Computed values

* Rb2CsNbO4 [I-42m]: DFT-HSE06 theoretical smallest direct gap 4.838 eV, shear modulus (Hill average) 7.81 GPa, Young's modulus (Hill average) 21.38 GPa, elastic constant C11 45.05 GPa, elastic constant C12 20.63 GPa, elastic constant C13 25.32 GPa
* half-Heusler NiZrGe [F-43m], +1.5% biaxial strain in the (001) plane: evGW0@r2SCAN theoretical smallest direct gap 1.833 eV
* Rh2ZrHfAs2 [R3m]: LAK theoretical smallest direct gap 1.157 eV
* Ta2Mg2O7 [Fd-3m]: DFT-PBEsol theoretical smallest direct gap 2.945 eV
* Au3KRb2Sb2 [R-3m], at 2 GPa: DFT-HSE06 theoretical smallest direct gap 1.702 eV
* Zn4CaS5 [I-4m2], on the lattice of CaZn4Se5: HISS theoretical smallest direct gap 3.174 eV
* LaPtSbO6 [P312]: HSE12 theoretical smallest direct gap 4.806 eV
* Zn2MgF6 [P-31m]: DFT-HSE06 theoretical smallest direct gap 7.366 eV
* Cs2Al2As2S [C2/m], on the lattice of Cs2Al2P2S: PBEsol+D3(BJ) theoretical smallest direct gap 1.581 eV
* Mg4K2Cs2SbAs3 [I4mm], +1.5% biaxial strain in the (001) plane: mBEEF theoretical smallest direct gap 1.645 eV
* MoCl6 [P-31m], at 1.5 GPa: PBE0 theoretical smallest direct gap 2.501 eV
* W4Zn3CdS16 [P2]: PBE0-1/3+SOC theoretical smallest direct gap 0.968 eV